crystal  space group  case  method  remark  ²⁷Al quadrupolar coupling constant [MHz]  atomic spin population (Voronoi partitioning) [electrons]
wurtzite AlN  P63mc  Hf on Al's site next to Mg on Al's site, charge -1, spin 1/2, about Cs symmetry, nucleus: Al with 4 N at 1.87 to 1.90 Å, 5.27 Å from the atom with the most spin  PBEsol on HSE06 geometries  -  2.04  0.010
alpha-Al2O3  R-3c  Cl on O's site next to La on Al's site, charge 0, spin 1/2, about C1 symmetry, nucleus: Al with 6 O at 1.85 to 2.11 Å, 2.95 Å from the atom with the most spin  DD-PBE0 on HSE06 geometries  this charge is never the stable one  8.30  0.205